Computed values

SrLaAlO4 in I4mm, N substituting for O (site 2 of 3), 1 in 20 by GGA-PBEsol → lattice constant a 3.762 Å, lattice constant c 12.46 Å, mean distance from the doped site to its nearest neighbour 2.010 Å, change in volume per atom 0.617 %
marcasite-type ruthenium diarsenide in Pnnm, No. 58, $\mathrm{Co_{Ru}}$ center, 1 out of 8 by GGA-PBEsol → lattice constant a 5.406 Å, lattice constant b 6.139 Å, lattice constant c 2.967 Å, mean distance from the doped site to its 6 nearest neighbours 2.395 Å, change in volume per atom -1.002 %
Ge$_{2}$Si in C2/m, No. 12 by GGA-PBE → lattice constant a 13.26 Å, lattice constant b 4.006 Å, lattice constant c 5.657 Å, density 4.233 g/cm³, mean distance to the nearest neighbour 2.412 Å, β of the conventional cell 115.2 °
Y$_{2}$Sc$_{2}$AlPN$_{4}$ in Imm2, No. 44 by GGA-PBEsol → lattice constant a 3.427 Å, lattice constant b 4.537 Å, lattice constant c 18.31 Å, density 4.452 g/cm³, mean distance to the nearest neighbour 2.205 Å, shortest distance between two atoms 2.031 Å